First-principles data

Calculations on an O atom (bonded to 1 In and 2 Ga at 1.87 to 2.16 Å) (the higher in coupling of 2 such) in indium gallium oxide (amorphous, 1 In per 5 Ga) (quenched structure 7, no defects) with r2SCAN (remark: such values missed their lab check; a learned potential made the glass) yield a ¹⁷O QCC (C_Q) of 4.92 MHz and an asymmetry parameter η of the electric field gradient tensor of 0.77.
Calculations on an O atom (bonded to 4 In; 2.71 Å from the defect) at interstitial H (charge +1; as a hydroxyl; nearest metals In at 2.4 Å, In at 2.4 Å, In at 2.8 Å, In at 2.9 Å and In at 2.9 Å) in indium gallium oxide (amorphous, 3 In per 1 Ga) with LAK on r2SCAN geometries (remark: such values missed their lab check; a learned potential made the glass) yield a ¹⁷O QCC (C_Q) of 1.51 MHz.
With r2SCAN, we obtain for an O atom (bonded to 1 In, 1 Ga and 1 Zn; 2.32 Å from the defect) at an O vacancy holding one H (charge -1; as H on metal; the missing O was bonded to 1 In, 1 Ga and 1 Zn; nearest metals Zn at 1.7 Å, In at 1.9 Å, Ga at 2.3 Å, Ga at 2.6 Å and Ga at 3.1 Å) in amorphous form of InGaZnO$_4$ (remark: such values missed their lab check; a learned potential made the glass; it may ionize in a larger cell; metals trap two of the electrons, and in HSE06 such forms are almost never as stable as charge +1) a ¹⁷O QCC (C_Q) of 5.55 MHz and an asymmetry parameter η of the electric field gradient tensor of 0.13.
Calculations on an O atom (bonded to 4 In at 2.18 to 2.31 Å) in amorphous mixed oxide of indium, gallium and zinc in the atomic proportions 10:1:1 (quenched structure 5, no defects) with r2SCAN (remark: such values missed their lab check; a learned potential made the glass) yield a ¹⁷O QCC (C_Q) of 3.09 MHz and an asymmetry parameter η of the electric field gradient tensor of 0.28.
Calculations on an O atom (bonded to 3 In and 1 Ga; 3.70 Å from the defect) at an O vacancy holding two H (charge +2; as one H on metal and a hydroxyl; the missing O was bonded to 1 In and 2 Ga; nearest metals Ga at 2.0 Å, Ga at 2.1 Å, In at 2.4 Å, In at 3.0 Å and Ga at 3.7 Å) in indium gallium oxide (amorphous, 2 In per 1 Ga) with HSE06 on r2SCAN geometries (remark: such values missed their lab check; a learned potential made the glass) yield a ¹⁷O QCC (C_Q) of 1.96 MHz.
With HSE06 on r2SCAN geometries, we obtain for an O atom (bonded to 2 In and 1 Zn; 2.61 Å from the defect) at an O vacancy holding two H (charge 0; as two H on metals; the missing O was bonded to 2 In and 1 Ga; nearest metals In at 1.8 Å, Ga at 2.0 Å, In at 2.9 Å, Zn at 3.1 Å and In at 3.3 Å) in amorphous mixed oxide of indium, gallium and zinc in the atomic proportions 3:1:1 (remark: such values missed their lab check; a learned potential made the glass; includes a lasting rearrangement of the glass) a ¹⁷O QCC (C_Q) of 3.59 MHz.
Calculations on an O atom (bonded to 3 Ga; 2.91 Å from the defect) at an O vacancy holding one H (charge -1; as H on metal; the missing O was bonded to 3 Ga; nearest metals Ga at 1.4 Å, Ga at 1.5 Å, Ga at 2.6 Å, Ga at 2.8 Å and Ga at 3.4 Å) in amorphous form of Ga$_2$O$_3$ with r2SCAN (remark: such values missed their lab check; a learned potential made the glass; the structure isn't a minimum in HSE06; metals trap two of the electrons) yield a ¹⁷O QCC (C_Q) of 5.78 MHz and an asymmetry parameter η of the electric field gradient tensor of 0.38.
Calculations on an O atom (bonded to 1 In and 3 Zn; 3.87 Å from the defect) at interstitial H (charge -1; as a hydroxyl; nearest metals Zn at 2.2 Å, In at 2.4 Å, In at 2.6 Å, Zn at 2.7 Å and Zn at 2.8 Å) in amorphous mixed oxide of indium, gallium and zinc in the atomic proportions 2:1:3 with HSE06 on r2SCAN geometries (remark: such values missed their lab check; a learned potential made the glass; it may ionize in a larger cell; metals trap two of the electrons, and in HSE06 such forms are almost never as stable as charge +1; the sign means little, as η is near 1) yield a ¹⁷O QCC (C_Q) of 1.75 MHz.
Calculations on an O atom (bonded to 3 In and 1 Zn; 3.28 Å from the defect) at interstitial H (charge +1; as a hydroxyl; nearest metals Zn at 2.4 Å, In at 2.6 Å, In at 2.7 Å, In at 2.7 Å and Zn at 3.0 Å) in amorphous In-Zn oxide (In:Zn = 2:1) with HSE06 on r2SCAN geometries (remark: such values missed their lab check; a learned potential made the glass; includes a lasting rearrangement of the glass) yield a ¹⁷O QCC (C_Q) of 2.74 MHz.
With r2SCAN, we obtain for an O atom (of a hydroxyl; neighbours Ga at 1.88 Å (which has 4 O), Ga at 1.93 Å (5 O); H at 0.973 Å; 0.97 Å from the defect) at interstitial H (charge +1; as a hydroxyl; nearest metals Ga at 2.5 Å, Ga at 2.6 Å, Ga at 2.7 Å, Zn at 2.9 Å and Ga at 2.9 Å) in gallium zinc oxide (amorphous, 2 Ga per 1 Zn) (remark: such values missed their lab check; a learned potential made the glass; includes a lasting rearrangement of the glass; the sign means little, as η is near 1) a ¹⁷O QCC (C_Q) of 7.40 MHz and an asymmetry parameter η of the electric field gradient tensor of 0.82.
With r2SCAN, we obtain for an O atom (bonded to 1 Ga and 2 Zn; 2.93 Å from the defect) at an O vacancy holding one H (charge +1; as H on metal; the missing O was bonded to 1 Ga and 2 Zn; nearest metals Ga at 1.8 Å, Zn at 1.9 Å, Zn at 2.4 Å, Zn at 3.3 Å and Zn at 3.4 Å) in gallium zinc oxide (amorphous, 1 Ga per 2 Zn) (remark: such values missed their lab check; a learned potential made the glass; the sign means little, as η is near 1) a ¹⁷O QCC (C_Q) of 3.65 MHz and an asymmetry parameter η of the electric field gradient tensor of 0.90.
With r2SCAN, we obtain for an O atom (bonded to 3 In; 2.57 Å from the defect) at interstitial H (charge -1; as H on metal; nearest metals In at 1.9 Å, In at 1.9 Å, In at 2.3 Å, In at 3.0 Å and Zn at 3.6 Å) in indium zinc oxide (amorphous, 5 In per 1 Zn) (remark: such values missed their lab check; a learned potential made the glass; usually not the lowest form at this charge) a ¹⁷O QCC (C_Q) of 4.49 MHz and an asymmetry parameter η of the electric field gradient tensor of 0.21.
With HSE06 on r2SCAN geometries, we obtain for an O atom (bonded to 1 In and 3 Ga; 3.27 Å from the defect) at an O vacancy with one H 3.4 Å away (charge -1; as H on metal; the missing O was bonded to 3 In and 1 Ga; the metals nearest to the vacant site are In at 1.5 Å, In at 2.0 Å, Ga at 2.2 Å, In at 3.3 Å and Ga at 3.6 Å) in indium gallium oxide (amorphous, 1 In per 1 Ga) (remark: such values missed their lab check; a learned potential made the glass; metals trap two of the electrons, and in HSE06 such forms are almost never as stable as charge +1) a ¹⁷O QCC (C_Q) of 3.59 MHz.
With LAK on r2SCAN geometries, we obtain for an O atom (bonded to 3 Ga; 2.52 Å from the defect) at an O vacancy holding one H (charge -1; as H on metal; the missing O was bonded to 3 Ga; nearest metals Ga at 1.9 Å, Ga at 2.0 Å, Ga at 2.5 Å, Ga at 2.9 Å and Zn at 3.0 Å) in gallium zinc oxide (amorphous, 5 Ga per 1 Zn) (remark: such values missed their lab check; a learned potential made the glass; metals trap two of the electrons; includes a lasting rearrangement of the glass) a ¹⁷O QCC (C_Q) of 5.34 MHz.
With HSE06 on r2SCAN geometries, we obtain for an O atom (bonded to 1 In and 3 Zn at 1.96 to 2.23 Å) in indium zinc oxide (amorphous, 1 In per 2 Zn) (quenched structure 5, no defects) (remark: such values missed their lab check; a learned potential made the glass) a ¹⁷O QCC (C_Q) of 3.91 MHz.
With LAK on r2SCAN geometries, we obtain for an O atom (bonded to 4 Zn; 3.77 Å from the defect) at an O vacancy holding one H (charge -1; as H on metal; the missing O was bonded to 2 In and 2 Zn; nearest metals Zn at 1.9 Å, In at 2.1 Å, Zn at 2.7 Å, In at 3.0 Å and Ga at 3.2 Å) in amorphous In-Ga-Zn oxide (In:Ga:Zn = 1:1:2) (remark: such values missed their lab check; a learned potential made the glass; metals trap two of the electrons, and in HSE06 such forms are almost never as stable as charge +1) a ¹⁷O QCC (C_Q) of -1.88 MHz.